DFT results

With HSE06-D3(BJ)//r2SCAN+rVV10, we obtain for a neutral Te atom on Si's site in H-terminated Si(001)-(2×1) under +1.5% in-plane strain (2.44 nm² supercell) (remark: r2SCAN+rVV10 missed its lab check; its electronic state is in doubt) a ΔE(9→top), negative when favorable of -0.75 eV, a segregation energy from the ninth to the second atomic layer, negative if favourable of -0.35 eV, an E$_{seg}$, 9th → 3rd layer, between dimer rows (negative if favorable) of 0.00 eV, a segregation energy from the ninth to the fourth atomic layer (between the dimer rows), negative if favourable of 0.01 eV, an E(layer 4, under a dimer row) − E(layer 9) of 0.07 eV and a ΔE$_{seg}$ (L9 → L6), <0 favourable of -0.01 eV. With HSE06-D3(BJ)//r2SCAN+rVV10, we obtain for a neutral In atom on Si's site in clean Si(001)-2×1, calculated in a cell of four dimers (1.18 nm² cell) (remark: r2SCAN+rVV10 missed its lab check; its electronic state is in doubt; may include the trapping of the dopant's carrier) a ΔE(9→top), negative when favorable of -1.71 eV, a segregation energy from the ninth to the second atomic layer, negative if favourable of -1.01 eV, an E$_{seg}$, 9th → 3rd layer, between dimer rows (negative if favorable) of -0.52 eV, an energy change on moving the atom from the ninth to the third layer, beneath a dimer row of -0.92 eV, a segregation energy from the ninth to the fourth atomic layer (between the dimer rows), negative if favourable of -0.33 eV and an E(layer 4, under a dimer row) − E(layer 9) of -0.23 eV. Calculations on a neutral Sb atom on Si's site in Br-covered Si(001)-2×1 (2.36 nm² cell) with rev-vdW-DF2//r2SCAN+rVV10 (remark: r2SCAN+rVV10 missed its lab check) yield a ΔE(9→top), negative when favorable of -0.09 eV, a segregation energy from the ninth to the second atomic layer, negative if favourable of -0.07 eV, an E$_{seg}$, 9th → 3rd layer, between dimer rows (negative if favorable) of -0.04 eV, an energy change on moving the atom from the ninth to the third layer, beneath a dimer row of 0.04 eV, a segregation energy from the ninth to the fourth atomic layer (between the dimer rows), negative if favourable of -0.09 eV and an E(layer 4, under a dimer row) − E(layer 9) of 0.09 eV.